Computed values

r2SCAN run on LaAs₂P₃ [P2₁/m, no. 11] finished: electrons per atom (filled shells, La 5d) = 1.9, band centre from the Fermi level (filled shells, La 5d) = -3.60 eV, electrons per atom (filled shells, La 4f) = 0.2, band centre from the Fermi level (filled shells, La 4f) = -1.99 eV, electrons per atom (filled shells, As 4s) = 1.6, band centre from the Fermi level (filled shells, As 4s) = -11.08 eV
r2SCAN run on KZn₃(CO₃)₄ [R32, no. 155] finished: electrons per atom (filled shells, K 3p) = 6.0, band centre from the Fermi level (filled shells, K 3p) = -10.91 eV, electrons per atom (filled shells, Zn 3d) = 9.9, band centre from the Fermi level (filled shells, Zn 3d) = -4.39 eV, electrons per atom (filled shells, C 2p) = 1.4, band centre from the Fermi level (filled shells, C 2p) = -6.27 eV
r2SCAN run on Lu5As2O10Cl [C2/m] finished: electrons per atom (filled shells, Lu 5d) = 1.2, band centre from the valence band top (filled shells, Lu 5d) = -3.51 eV, electrons per atom (filled shells, Lu 4f) = 14, band centre from the valence band top (filled shells, Lu 4f) = -2.71 eV, electrons per atom (filled shells, As 4s) = 1.3, band centre from the valence band top (filled shells, As 4s) = -7.09 eV
r2SCAN+U+rVV10 run on CoH10As4O16 [P-1] finished: electrons per atom (filled shells, Co 3d) = 7.2, band centre from the valence band top (filled shells, Co 3d) = -2.11 eV, electrons per atom (filled shells, H 1s) = 0.3, band centre from the valence band top (filled shells, H 1s) = -7.70 eV, electrons per atom (filled shells, As 4s) = 0.6, band centre from the valence band top (filled shells, As 4s) = -10.18 eV
r2SCAN+rVV10 run on C14H19BF2O3 [P-1] finished: electrons per atom (filled shells, C 2p) = 2.9, band centre from the valence band top (filled shells, C 2p) = -4.58 eV, electrons per atom (filled shells, H 1s) = 0.7, band centre from the valence band top (filled shells, H 1s) = -4.79 eV, electrons per atom (filled shells, B 2p) = 0.9, band centre from the valence band top (filled shells, B 2p) = -7.46 eV
r2SCAN+rVV10 run on Sr₄PbCl₁₀ [I4/m, no. 87] finished: electrons per atom (filled shells, Pb 6s) = 2.0, band centre from the valence band top (filled shells, Pb 6s) = -5.56 eV, electrons per atom (filled shells, Pb 6p) = 1.2, electrons per atom (filled shells, Cl 3p) = 5.7, band centre from the valence band top (filled shells, Cl 3p) = -1.39 eV
r2SCAN+rVV10 run on C4H6HgN8 [I41/a] finished: electrons per atom (filled shells, H 1s) = 0.6, band centre from the valence band top (filled shells, H 1s) = -4.09 eV
r2SCAN+U run on AgMn(SO₄)₂ [C2/m, no. 12] finished: electrons per atom (filled shells, O 2p) = 4.9, band centre from the valence band top (filled shells, O 2p) = -4.21 eV
r2SCAN run on KVO₂(IO₃)₂·H₂O [P2₁2₁2₁, no. 19] finished: electrons per atom (filled shells, I 5p) = 2.2, band centre from the valence band top (filled shells, I 5p) = -4.92 eV, electrons per atom (filled shells, O 2p) = 4.9, band centre from the valence band top (filled shells, O 2p) = -2.22 eV
r2SCAN run on La₃Zn₄Si₂ [C2/m, no. 12] finished: electrons per atom (filled shells, Si 3p) = 3.5, band centre from the Fermi level (filled shells, Si 3p) = -2.16 eV
r2SCAN run on Y₆MnGe₂S₁₄ [P3, no. 143] finished: electrons per atom (filled shells, Y 4d) = 1.7, electrons per atom (filled shells, Mn 3d) = 5.3, band centre from the valence band top (filled shells, Mn 3d) = -2.59 eV, electrons per atom (filled shells, Ge 4s) = 1.2, band centre from the valence band top (filled shells, Ge 4s) = -10.71 eV, electrons per atom (filled shells, Ge 4p) = 2.2
r2SCAN+rVV10 run on PtIrTe₆ [R-3, no. 148] finished: electrons per atom (filled shells, Te 5p) = 4.0, band centre from the Fermi level (filled shells, Te 5p) = -3.64 eV
r2SCAN+rVV10 run on Na₄SiSe₄ [Pnma, no. 62] finished: electrons per atom (filled shells, Si 3p) = 2.3, electrons per atom (filled shells, Se 4p) = 4.9, band centre from the valence band top (filled shells, Se 4p) = -1.54 eV
r2SCAN+U+rVV10 run on CsRbV₂Cl₈ [R-3, no. 148] finished: electrons per atom (filled shells, Cs 5p) = 6.0, band centre from the valence band top (filled shells, Cs 5p) = -7.15 eV, electrons per atom (filled shells, Rb 4p) = 6.0, band centre from the valence band top (filled shells, Rb 4p) = -9.80 eV, electrons per atom (filled shells, V 3d) = 3.4, band centre from the valence band top (filled shells, V 3d) = -2.12 eV
r2SCAN run on BaPtAuZn2 [I4mm] finished: electrons per atom (filled shells, Zn 3d) = 10, band centre from the Fermi level (filled shells, Zn 3d) = -7.44 eV
r2SCAN run on Mn₃Pd₅Sn₂ [R-3m, no. 166] finished: electrons per atom (filled shells, Sn 5p) = 3.1, band centre from the Fermi level (filled shells, Sn 5p) = -3.84 eV